First-principles data

Crystal & Space group & Functional & Superconducting critical temperature T_c from the isotropic Eliashberg equations [K] \\
\hline
Sc2NiGaSi5 & Amm2 & isotropic Eliashberg theory in r2SCAN & 2.0 \\
Nb4SiC3 & P6_3/mmc & isotropic Eliashberg theory in PBEsol & 7.0 \\